DFT results

Formula  Space group  System  Functional  Remark  Shortest distance from Bi to its first shell of neighbours [Å]  Longest distance from Bi to its first shell of neighbours [Å]
In8Al2P8BiSb  Pm  +2% biaxial strain in the (010) plane, other dimensions held  DFT (r2SCAN)  doubtful: the k-mesh, or the interpolation on it, may be too coarse  2.706  2.944
LuBiO4  P21/c  -  hybrid DFT (HSE06)  -  2.035  2.124
Sc6Bi2SbTe3  C2/m  -  DFT (r2SCAN)  -  2.961  2.965
SrBi2O4  C2/m  -  HSE06+D3  -  2.005  2.265